Calculated properties

crystal, space group, system, method, remark, result
B2 InPd (100), -, "outermost layer In, subsurface Pd", r²SCAN, -, work function 4.4 eV
V3Si0.5Sb0.5, "Pm-3n, No. 223", chemically disordered alloy, r²SCAN, -, volume 14 Å³/atom
TbRuB2, Pnma, "(100) surface, ending in Ru over 2 B", r²SCAN, -, outer atoms move out from slab middle (Ru) -0.20 Å
alpha-alumina, "R-3c, No. 167", oxygen self-interstitial adjacent to interstitial hydrogen, HSE, the host may rearrange around H_i–O_i(-3), net spin moment (charge -3) 0 μB
aluminum tetraoxycarbide (Al4CO4), "Cmc2_1, No. 36", "aluminum antisite on the carbon site, under the most favorable growth conditions for the defect", r2SCAN with HSE06 band edges, further charges may be stable, formation energy with Fermi level at valence band top (charge +2) 1.26 eV; formation energy with Fermi level at valence band top (charge +1) 3.37 eV; formation energy with Fermi level at valence band top (charge 0) 7.02 eV; formation energy with Fermi level at valence band top (charge -1) 10.40 eV
Ti6Pt7Al16 intermetallic, "Fm-3m, No. 225", "(110) surface plane, outermost layer Ti (out of Ti2Al2), subsurface Ti2Pt3Al8, Ti2Al2 and 2 Al", r²SCAN, -, work function 4.5 eV
hafnium silicate (HfSiO4), "I4_1/amd, No. 141", nitrogen atom occupying an oxygen lattice site adjacent to a boron atom occupying a silicon lattice site, HSE, -, transition level above valence band (-1/-2) 3.54 eV; transition level below conduction band (-1/-2) 3.70 eV
Cu0.25Ag0.75InTe2, "I-42d, No. 122", chemically disordered alloy, r2SCAN+rVV10, -, mean nearest neighbour distances (Cu–Te) 2.59 Å; mean nearest neighbour distances (Ag–Te) 2.77 Å
gallium aluminum oxide GaAlO3, "Pna2_1, No. 33", "vacant oxygen site, Wyck. 4a, frac. coords. 0.15 0.83 0.82", r2SCAN with HSE06 band edges, further charges may be stable, zero phonon line (hole capture at charge +1) 4.07 eV; relaxation energy (hole capture at charge +1) 1.59 eV; mean phonon energy (hole capture at charge +1) 63 meV; lower bound on the Huang Rhys factor (hole capture at charge +1) 25.2; classical barrier to nonradiative capture (hole capture at charge +1) 0.97 eV; emission peak if radiative (hole capture at charge +1) 2.48 eV
niobium vanadium sulfide NbVS5, "P2_1/m, No. 11", -, r2SCAN+rVV10, -, exfoliation energy 23.8 meV/Å²; exfoliation energy 56 meV/atom; layer states at Fermi level 0.23 per eV per atom; layer work function 4.96 eV; layer net moment 1.44 μB per formula unit
zirconium trisulfide (ZrS3), "P2_1/m, No. 11", "phosphorus atom occupying a sulfur lattice site, 2e site at (0.03, 0.25, 0.83), most favorable growth conditions for the defect", r2SCAN+rVV10 with HSE06 band edges, -, formation energy with Fermi level in mid gap 1.51 eV
BaSr2Ga4 intermetallic, "Immm, No. 71", "(013) surface plane, outermost layer Sr, subsurface Ga", r²SCAN, -, outer atoms move out from slab middle (Sr) -0.27 Å
lanthanum yttrium rhodium oxide La2YRhO6, "P2_1/c, No. 14", rhodium antisite on the yttrium site, r2SCAN with HSE06 band edges, further charges may be stable, unpaired electrons (charge 0) 0.00; unpaired electrons (charge -1) 1; unpaired electrons (charge -2) 2
CrB-type niobium monoboride, -, "migration of the boron vacancy, path: the easiest", r2SCAN on a learned potential's paths, -, migration barrier 1.61 eV
Ce3Tl5 intermetallic, "Cmcm, No. 63", "(110) surface plane, outermost layer half a layer of Tl, subsurface Ce", r²SCAN, -, surface energy 0.8 J/m2
A-type yttrium oxide (10-11), -, "outermost layer half a layer of O, subsurface Y", r²SCAN, -, computed gap at face 4.15 eV